## HfO<sub>4</sub>Si (space group P6<sub>3</sub>mc)
MACE-MPA-0 (machine-learned potential) results
lowest optical phonon at the zone centre (negative if imaginary): 25.02 cm⁻¹

## CdSnTe<sub>4</sub>Zn<sub>2</sub> (space group I-4), +0.75% uniaxial strain parallel to [001]
PET-OMat-S (machine-learned potential) results
remark: without LO-TO splitting
top optical phonon: 159 cm⁻¹

## Sc6S2Se2Te5 (space group C2/m)
rVV10 results
lowest optical phonon at the zone centre (negative if imaginary): 51.82 cm⁻¹

## C<sub>4</sub>TaV<sub>2</sub>W (space group R3m)
DFT (r2SCAN) results
volume: 9.9 Å³ per atom